* Al5 Ga2 (space group #164): r2SCAN net magnetic moment μ 0.00 μB/atom